Computed values

Calculations on monoclinic Ge1 O6 Si2 (#5) with PBEsol yield an average Ge-site bond length (4 nearest neighbors) of 1.741 Å.
With PBEsol, we obtain for monoclinic Ge1 O4 Si1 (#4) an average Ge-site bond length (4 nearest neighbors) of 1.739 Å.